First-principles data

compound; symmetry; theory; result
RbMoO3(IO3); #33; r2SCAN; "avg. Bader vol. (Rb) 27.7 Å^3; avg. Bader vol. (Mo) 9.1 Å^3; avg. Bader vol. (I) 15.2 Å^3; avg. Bader vol. (O) 15.8 Å^3"
HgAsBr; P21/m; r²SCAN+rVV10; "avg. Bader vol. (Hg) 26.1 Å^3; avg. Bader vol. (As) 29.4 Å^3; avg. Bader vol. (Br) 33.0 Å^3"
Zr4Co2In4Sn; #10; r2SCAN; "avg. Bader vol. (Zr) 15.9 Å^3; avg. Bader vol. (Co) 17.0 Å^3; avg. Bader vol. (In) 24.8 Å^3; avg. Bader vol. (Sn) 26.6 Å^3"
Sc2ZrAs; #63; r2SCAN; "avg. Bader vol. (Sc) 13.4 Å^3; avg. Bader vol. (Zr) 25.2 Å^3; avg. Bader vol. (As) 32.0 Å^3"
K3Tl(IO3)6; P-1; r2SCAN; "avg. Bader vol. (K) 19.6 Å^3; avg. Bader vol. (Tl) 15.8 Å^3; avg. Bader vol. (I) 16.5 Å^3; avg. Bader vol. (O) 16.6 Å^3"
PaNF; #166; r2SCAN; "avg. Bader vol. (Pa) 17.7 Å^3; avg. Bader vol. (N) 13.6 Å^3; avg. Bader vol. (F) 12.3 Å^3"
YFe; #166; r²SCAN+rVV10; "avg. Bader vol. (Y) 22.7 Å^3; avg. Bader vol. (Fe) 23.4 Å^3"
Ba4Al3Ge; #25; r2SCAN; "avg. Bader vol. (Ba) 34.1 Å^3; avg. Bader vol. (Al) 38.7 Å^3; avg. Bader vol. (Ge) 43.1 Å^3"
FrCoF4; #2; r²SCAN+U; "avg. Bader vol. (Fr) 40.0 Å^3; avg. Bader vol. (Co) 7.3 Å^3; avg. Bader vol. (F) 15.5 Å^3"
Cs4YAc3O8; #166; r2SCAN; "avg. Bader vol. (Cs) 32.2 Å^3; avg. Bader vol. (Y) 13.8 Å^3; avg. Bader vol. (Ac) 22.5 Å^3; avg. Bader vol. (O) 17.2 Å^3"
XeTe4O4F20; #2; r²SCAN+rVV10; "avg. Bader vol. (Xe) 19.6 Å^3; avg. Bader vol. (Te) 7.8 Å^3; avg. Bader vol. (O) 14.5 Å^3; avg. Bader vol. (F) 15.3 Å^3"
Fe2Cr3O12; Pbcn; r²SCAN+U; "avg. Bader vol. (Fe) 7.4 Å^3; avg. Bader vol. (Cr) 7.3 Å^3; avg. Bader vol. (O) 16.6 Å^3"